## HgCl2, sheet
DFT (PBE) results
conduction band minimum below the vacuum level: 5.3 eV